Computed values

r²SCAN with HSE06 band edges run on SrCaO2 [I41/amd], F on O's site (remark: further charges may be stable) finished: trap level E_t − E_v (+/0) = 5.00 eV, trap depth E_c − E_t (+/0) = 0.02 eV
r²SCAN+rVV10 with HSE06 band edges run on Al2SbAs [P-4m2], As vacancy defect (remark: further charges may be stable) finished: trap level E_t − E_v (+/-) = 0.61 eV, trap depth E_c − E_t (+/-) = 0.72 eV
HSE06 run on ZnBe3Te4 [P-43m], Tb on Zn's site (remark: 4f levels left out) finished: trap level E_t − E_v (+/0) = 1.81 eV, trap depth E_c − E_t (+/0) = 0.90 eV, trap level E_t − E_v (0/-) = 2.50 eV, trap depth E_c − E_t (0/-) = 0.21 eV
DD-RSH-CAM run on Ca2Zr3O8 [C2/m], Ca on Zr's site, site 2a at 0 0 0 finished: trap level E_t − E_v (0/2-) = 2.49 eV, trap depth E_c − E_t (0/2-) = 4.53 eV
r²SCAN+rVV10 with HSE06 band edges run on SrThBr6 [Pmma], Br vacancy defect, Wyckoff 2f, x = 0.25, y = 0.5, z = 0.05 (remark: further charges may be stable) finished: trap level E_t − E_v (+/0) = 3.13 eV, trap depth E_c − E_t (+/0) = 0.69 eV
HSE06 run on MgZnS2 [Pmc21], Al on Zn's site finished: trap level E_t − E_v (+/0) = 3.82 eV, trap depth E_c − E_t (+/0) = 0.06 eV
HSE06 run on Sr2NF [Fd-3m], F self-interstitial (remark: further charges may be stable) finished: trap level E_t − E_v (0/-) = 0.45 eV, trap depth E_c − E_t (0/-) = 2.00 eV
r²SCAN with HSE06 band edges run on BaSr2O3 [P-3m1], Sr vacancy (remark: further charges may be stable) finished: trap level E_t − E_v (-/2-) = 1.27 eV, trap depth E_c − E_t (-/2-) = 2.88 eV
r²SCAN+rVV10 with HSE06 band edges run on rock-salt RbH [Fm-3m], H self-interstitial finished: trap level E_t − E_v (+/-) = 2.65 eV, trap depth E_c − E_t (+/-) = 1.26 eV
HSE06 run on H-LaBO3 [P2_1/m], Cl at the O position, at (0.83, 0.25, 0.88) on a 2e lattice site finished: trap level E_t − E_v (+/0) = 4.59 eV, trap depth E_c − E_t (+/0) = 1.66 eV, trap level E_t − E_v (0/-) = 4.62 eV, trap depth E_c − E_t (0/-) = 1.64 eV
PBE0 run on monoclinic ZrO2 [P21/c], Hf on Zr's site next to N on O's site finished: trap level E_t − E_v (4+/2+) = 1.85 eV, trap level E_t − E_v (2+/-) = 2.21 eV
r²SCAN with HSE06 band edges run on Sr5Ge2N6 [C2/c], H at an interstitial site finished: trap level E_t − E_v (+/-) = 2.06 eV, trap depth E_c − E_t (+/-) = 0.45 eV